DFT results

* CaZn2Al [Cmcm]: r2SCAN small-sphere absorption in water over the 400–700 nm range 13 μm²/μm³, small-sphere absorption in water over the 700–1350 nm range 4.1 μm²/μm³
* Y3Mg3IrCu2 [P-62m]: r2SCAN small-sphere absorption in water over the 400–700 nm range 24 μm²/μm³, small-sphere absorption in water over the 700–1350 nm range 5.8 μm²/μm³
* CaPdAs2 [Cmcm]: r2SCAN small-sphere absorption in water over the 400–700 nm range 23 μm²/μm³, small-sphere absorption in water over the 700–1350 nm range 7.3 μm²/μm³
* La2AsBr2 [P-3m1]: r2SCAN+rVV10 small-sphere absorption in water over the 400–700 nm range 10 μm²/μm³, small-sphere absorption in water over the 700–1350 nm range 16 μm²/μm³
* Ca5AuSi2 [I4/mcm]: r2SCAN small-sphere absorption in water over the 400–700 nm range 23 μm²/μm³, small-sphere absorption in water over the 700–1350 nm range 8.5 μm²/μm³
* BaPdZn3 [Cmcm]: r2SCAN small-sphere absorption in water over the 400–700 nm range 20 μm²/μm³, small-sphere absorption in water over the 700–1350 nm range 4.6 μm²/μm³
* Au3Zn2In2 [C2/m]: r2SCAN small-sphere absorption in water over the 400–700 nm range 14 μm²/μm³, small-sphere absorption in water over the 700–1350 nm range 2.5 μm²/μm³
* LaPt4Sn [F-43m]: r2SCAN small-sphere absorption in water over the 400–700 nm range 12 μm²/μm³, small-sphere absorption in water over the 700–1350 nm range 4.7 μm²/μm³
* CaNiCuAs2 [I-4m2]: r2SCAN small-sphere absorption in water over the 400–700 nm range 20 μm²/μm³, small-sphere absorption in water over the 700–1350 nm range 7.1 μm²/μm³
* V2Co2Pd [P4/mbm]: r2SCAN small-sphere absorption in water over the 400–700 nm range 6.8 μm²/μm³, small-sphere absorption in water over the 700–1350 nm range 3.1 μm²/μm³
* LaRh6Sb4 [P-6m2]: r2SCAN small-sphere absorption in water over the 400–700 nm range 14 μm²/μm³, small-sphere absorption in water over the 700–1350 nm range 4.8 μm²/μm³
* Np2AsON [P3m1]: r2SCAN small-sphere absorption in water over the 400–700 nm range 14 μm²/μm³, small-sphere absorption in water over the 700–1350 nm range 4.4 μm²/μm³